Task: estimate the r²SCAN result for Zr2WSi2(110) surface (space group P4/mbm) (Zr2Si2-terminated, with Si beneath).
Answer: work function Φ 4.15 eV

Q: What does r²SCAN give for the point defect v_Ir^× in CsCl-type IrAl (Ir-rich)?
A: The defect formation energy (no ionic relaxation) is 1.55 eV and the net moment change is 0.0 μ_B.

Task: estimate the HSE result for Hf vacancy in Hf3ZrO8 (space group P1) (site 1a at 0 0.5 0.44).
Answer: E(2-/4-) - E_VBM 1.89 eV and E_CBM - E(2-/4-) 3.89 eV

Task: estimate the HSE result for the point defect Va_Hf in hafnium pyrovanadate (space group Pa-3).
Answer: E(+/0) - E_VBM 1.56 eV, E_CBM - E(+/0) 2.59 eV, E(0/-) - E_VBM 1.69 eV and E_CBM - E(0/-) 2.45 eV

Task: estimate the r²SCAN result for HoPtAl(101) surface (space group Pnma) (HoPt-terminated, with Ho beneath).
Answer: work function Φ 3.19 eV

Task: estimate the r2SCAN+rVV10 with HSE06 band edges result for O vacancy in Ge3Sb2O9 (space group P63/m) (site 6h at 0.26 0.19 0.25) (remark: From another starting structure this defect rearranged the whole cell, so a lower form exists, its energies are upper limits, and its levels may be wrong).
Answer: zero-phonon line (ZPL) for hole capture at q = -1 3.45 eV, structural relaxation energy after a defect of charge -1 captures a hole 1.07 eV, average phonon energy ⟨ħω⟩ for hole trapping at a defect of charge -1 59 meV, crossing-point barrier for nonradiative multiphonon hole capture by the center in charge state -1 1.32 eV, vertical emission energy for radiative hole capture by the -1 state 2.38 eV and spectral width of the emission at T = 300 K (h⁺ capture, initial q = -1) 0.66 eV

Task: estimate the r2SCAN with HSE06 band edges result for Fe on In's site in bixbyite In2O3 (space group Ia-3) (site 8a at 0 0 0, in the growth that favours it most).
Answer: formation energy (EF = Eg/2) 0.61 eV

Task: estimate the r2SCAN with HSE06 band edges result for the point defect Sn_In in double perovskite Sr2InNbO6 (space group P21/c).
Answer: zero-phonon line (ZPL) for hole capture at q = 0 4.47 eV, structural relaxation energy after a defect of charge 0 captures a hole 0.84 eV, average phonon energy ⟨ħω⟩ for hole trapping at a defect of charge 0 79 meV, lower-bound estimate of the Huang–Rhys parameter S for hole trapping in charge state 0 10.7, crossing-point barrier for nonradiative multiphonon hole capture by the center in charge state 0 3.90 eV and vertical emission energy for radiative hole capture by the 0 state 3.62 eV

Task: estimate the HSE result for the point defect Nb_Si in sinoite (disilicon dinitride oxide).
Answer: E(+/0) - E_VBM 3.01 eV, E_CBM - E(+/0) 3.58 eV, E(0/-) - E_VBM 4.58 eV, E_CBM - E(0/-) 2.01 eV, E(-/2-) - E_VBM 5.71 eV and E_CBM - E(-/2-) 0.87 eV

Q: What does r²SCAN give for β-protactinium trihydride(210) surface (H-terminated, with 4 H beneath)?
A: The work function Φ is 2.93 eV.

Q: What does r2SCAN with HSE06 band edges give for the point defect Al_C in antifluorite beryllium carbide (in the growth that favours it most) (remark: further charges may be stable)?
A: The ΔEf(q = +3) with the Fermi energy at the VBM is 7.32 eV, the ΔEf(q = +2) with the Fermi energy at the VBM is 7.39 eV, the ΔEf(q = +1) with the Fermi energy at the VBM is 7.88 eV, the ΔEf(q = 0) with the Fermi energy at the VBM is 8.86 eV and the ΔEf(q = -1) with the Fermi energy at the VBM is 10.27 eV.

Task: estimate the HSE result for the v_S–Cl_S center in tungstenite (tungsten disulphide) (space group P63/mmc).
Answer: pair binding energy (Cl_S^• + v_S^× ⇌ (Cl_S–v_S)^•, positive = bound) 0.05 eV, pair binding energy (Cl_S^• + v_S′ ⇌ (Cl_S–v_S)^×, positive = bound) 0.65 eV and pair binding energy (Cl_S^× + v_S′ ⇌ (Cl_S–v_S)′, positive = bound) 0.56 eV

Q: What does r2SCAN+rVV10 with HSE06 band edges give for the point defect S_Sn in 1T-tin(IV) sulfide (in the growth that favours it most) (remark: further charges may be stable)?
A: The formation energy (EF = Eg/2) is 1.80 eV.

Task: estimate the HSE result for Na vacancy in NaLuS2 (space group R-3m) (remark: further charges may be stable).
Answer: E(+/-) - E_VBM 0.27 eV and E_CBM - E(+/-) 3.01 eV

Q: What does r²SCAN give for the (0001) surface of Ba3CaNb2O9 (space group P-3m1) (ending in half a plane of Ca over Ba, from the bulk band edges)?
A: The ionization potential (IP) is 3.13 eV.

Q: What does HSE give for the point defect Si_Al in In3AlSb4 (space group I-42m)?
A: The E(+/0) - E_VBM is 0.83 eV and the E_CBM - E(+/0) is 0.00 eV.